Calculated properties

r2SCAN gives ordered Cs0.8K0.2F (I4/m) a shortest K–F distance of 2.71 angstrom and a shortest Cs–F distance of 2.92 angstrom.

r2SCAN predicts that Au2InMg (Fm-3m) has a shortest Au–In distance of 2.89 angstrom and a shortest Mg–Au distance of 2.89 angstrom.

r2SCAN predicts that Cs2Rb2V2O7 (C2/m) has a shortest V–O distance of 1.68 angstrom, a shortest Rb–O distance of 2.79 angstrom and a shortest Cs–O distance of 3.02 angstrom.

r2SCAN gives Ag4Au5Ge (P4/mmm) a nearest-neighbour Ag–Ag distance of 2.90 angstrom, a nearest-neighbour Au–Au distance of 2.90 angstrom and a nearest-neighbour Ge–Ge distance of 2.90 angstrom.

r2SCAN predicts that Ca2LaNi6Zn9 (P6/mmm) has a shortest Ni–Zn distance of 2.46 angstrom, a shortest La–Ni distance of 2.77 angstrom and a shortest Ca–Zn distance of 3.12 angstrom.

r2SCAN gives CuScSnSe3 (P21/m) a shortest Cu–Se distance of 2.46 angstrom, a shortest Sc–Se distance of 2.68 angstrom and a shortest Sn–Se distance of 3.02 angstrom.

r²SCAN+rVV10 gives C10H10N2 (Fdd2) a shortest C–H distance of 1.08 angstrom, a shortest C–N distance of 1.32 angstrom and a nearest-neighbour C–C distance of 1.37 angstrom.

r2SCAN gives Am(OH)3 (P63/m) a shortest O–H distance of 0.96 angstrom and a shortest Am–O distance of 2.50 angstrom.

r²SCAN+rVV10 gives S4Te2Tl (C2) a shortest Te–S distance of 2.32 angstrom and a shortest Tl–S distance of 2.88 angstrom.

r2SCAN predicts that ordered Cd0.5Zn0.5S (Pmc2_1) has a shortest Zn–S distance of 2.33 angstrom and a shortest Cd–S distance of 2.53 angstrom.

r2SCAN gives CoLa2NPt (P4/mmm) a shortest Co–N distance of 1.83 angstrom, a shortest La–N distance of 2.60 angstrom and a shortest La–Pt distance of 3.18 angstrom.

r2SCAN predicts that GePt5Sb (P4/mmm) has a shortest Pt–Sb distance of 2.70 angstrom and a shortest Pt–Ge distance of 2.78 angstrom.

r²SCAN+rVV10 gives K2Se3Zr (Cmcm) a shortest Zr–Se distance of 2.46 angstrom and a shortest K–Se distance of 3.28 angstrom.

r2SCAN predicts that Ni2Pd9Zn (P4/mmm) has a shortest Ni–Pd distance of 2.70 angstrom, a nearest-neighbour Pd–Pd distance of 2.70 angstrom and a shortest Pd–Zn distance of 2.72 angstrom.

r2SCAN predicts that Mg2Sn5 (Pmmn) has a nearest-neighbour Sn–Sn distance of 3.02 angstrom and a shortest Mg–Sn distance of 3.09 angstrom.

r²SCAN+rVV10 predicts that Ag6BaBi2 (P4/mmm) has a nearest-neighbour Ag–Ag distance of 2.82 angstrom, a shortest Ag–Bi distance of 2.89 angstrom and a shortest Ba–Bi distance of 3.71 angstrom.